compound	symmetry	theory	lattice constant a [Å]	lattice constant c [Å]	density [g/cm³]
MnPdN2	I-42d	r²SCAN	4.579	8.468	7.086